Calculated properties

r²SCAN run on CuPd2F6 (P42/mnm) finished: volume = 13.0 Å^3/atom